Q: What does r2SCAN meta-GGA give for Al2Ga2N3P (#35) ((001) plane strained biaxially by +1.5%)?
A: The energy relative to the unstrained cell is 4.130 meV/atom and the mean in-plane stress, positive in tension is 3.387 GPa.

Q: What does r2SCAN meta-GGA give for stannite Cu2GeHgS4 ((110) plane strained biaxially by +1%)?
A: The energy relative to the unstrained cell is 1.659 meV/atom and the mean in-plane stress, positive in tension is 1.325 GPa.

Task: estimate the rigid-ion Morse (force field) result for Mg5O6Zn (#155) ((0001) plane strained biaxially by -1%).
Answer: energy relative to the unstrained cell 1.951 meV/atom and mean in-plane stress, positive in tension -2.857 GPa

Task: estimate the r2SCAN+rVV10 result for scheelite-type MoO4Sr (#88) (biaxially strained by +4.5% in the (100) plane, cell otherwise fixed).
Answer: energy relative to the unstrained cell 27.55 meV/atom and mean in-plane stress, positive in tension 6.108 GPa